tetragonal zirconium diselenide in P4/nmm, Sb substituting for Se (8-fold site), 1 in 16
functional: DFT-r2SCAN
substitution energy: 2.26 eV

Ga3Al3NAs5 in Pm
functional: DFT (LDA)
density of states within about 0.4 eV of the Fermi level: 0.033 states/eV per atom